Calculated properties

When LaRuZn (space group P6̄m2) is calculated with OFR2, the formation energy per atom is -0.17 eV atom⁻¹.
We ran DFT (PBEsol) on Cs3At2IBr3Cl3 (space group Cm) and found that its formation energy per atom is -1.22 eV atom⁻¹.
When TiNb₅Fe₄Pd₂ (space group I4/mmm) is calculated with MS2 (remark: doubtful: it includes the strain energy of another functional's geometry), the formation energy per atom is -0.22 eV atom⁻¹.
We ran SevenNet-l3i5 (machine-learned potential) on CsAlTe₂ (space group C2/c) and found that its formation energy per atom is -0.88 eV atom⁻¹.
When Sn₆S₂Se₃Te (space group C2/m) is calculated with PET-OMat-S (machine-learned potential), the formation energy per atom is -0.40 eV atom⁻¹.
We ran DFT (PBEsol) on Sc₄AuIn₃ (space group P4/mmm) and found that its formation energy per atom is -0.56 eV atom⁻¹.
We ran DFT-LDA on SnPbSi₂O₈ (space group Cmmm) and found that its formation energy per atom is -2.17 eV atom⁻¹.
We ran RPA@PBEsol on TiAlH₆ (space group R3̄) (remark: doubtful: it includes the strain energy of another functional's geometry) and found that its formation energy per atom is 0.13 eV atom⁻¹.
We ran rev-vdW-DF2 on HgCd₃STe₃ (space group R3m) and found that its formation energy per atom is -0.36 eV atom⁻¹.
We ran SevenNet-l3i5 (machine-learned potential) on Zn₂Hg₃Te₅ (space group I4̄m2) and found that its formation energy per atom is -0.29 eV atom⁻¹.
When AgCuAl₆ (space group P4/mmm) is calculated with HSE06 hybrid DFT (remark: doubtful: it includes the strain energy of another functional's geometry), the formation energy per atom is 0.02 eV atom⁻¹.
We ran DFT-LDA on TaSb4 (space group C2/c) (remark: doubtful: it includes the strain energy of another functional's geometry) and found that its formation energy per atom is 0.14 eV atom⁻¹.
When BaAgBiSeS₂ (space group Pm) is calculated with PBEsol+D3 (remark: doubtful: it includes the strain energy of another functional's geometry), the formation energy per atom is -0.93 eV atom⁻¹.
When Nb₆As₅P (space group P6̄2m) is calculated with SCAN, the formation energy per atom is -0.79 eV atom⁻¹.
We ran SevenNet-0 (machine-learned potential) on Ti4PdAg (space group Cmmm) and found that its formation energy per atom is -0.29 eV atom⁻¹.
When In₂AlN₂As (space group P3m1) is calculated with AM05, the formation energy per atom is -0.18 eV atom⁻¹.